* Hf2MoTl [Cmmm]: AM05 DOS within ~0.4 eV of E_F 0.577 states/eV per atom
* Hf2ZrMoSe8 [No. 12]: rVV10 (remark: not the ground state; doubtful: two programs disagree under rVV10) DOS within ~0.4 eV of E_F 0.355 states/eV per atom, largest on-site spin moment 1.522 Bohr magnetons
* CuNiO2 [C2/m]: SCAN+rVV10 DOS within ~0.4 eV of E_F 0.415 states/eV per atom, DOS spin polarization near E_F 95.22 %, largest on-site spin moment 1.147 Bohr magnetons
* Zn2Ga2Sn2Sb5P [No. 5]: GGA-PBEsol DOS within ~0.4 eV of E_F 0.127 states/eV per atom
* Ca2YLuCo4Ge4 [C2/m]: HSE DOS within ~0.4 eV of E_F 0.556 states/eV per atom
* theta-TaN [P-6m2]: OFR2 DOS within ~0.4 eV of E_F 0.050 states/eV per atom
* CrCo2GaC [P4/mmm]: r²SCAN DOS within ~0.4 eV of E_F 0.559 states/eV per atom, DOS spin polarization near E_F -30.59 %, largest on-site spin moment 1.723 Bohr magnetons
* GaB3Sb4 [No. 25]: GGA-PBEsol DOS within ~0.4 eV of E_F 0.056 states/eV per atom, largest normal-mode wavenumber at the simulation cell's Brillouin-zone center 591.3 cm⁻¹
* Hf2GeAs3 [No. 115]: GGA-PBEsol (remark: doubtful) DOS within ~0.4 eV of E_F 0.344 states/eV per atom
* Ta5MoPt2 [P-4m2]: r²SCAN DOS within ~0.4 eV of E_F 0.917 states/eV per atom, VRH shear modulus G 106.3 GPa, E_VRH 278.6 GPa, largest normal-mode wavenumber at the simulation cell's Brillouin-zone center 249.0 cm⁻¹, mixing energy relative to Mo3Pt and Ta3Pt in the Pm-3n structure -19.46 meV/atom, Poisson's ratio (Voigt–Reuss–Hill average) 0.311
* NbMo3S2Se6 [No. 156]: MS-PBEl DOS within ~0.4 eV of E_F 0.213 states/eV per atom
* Pt10SnGe [No. 2]: GAM DOS within ~0.4 eV of E_F 0.839 states/eV per atom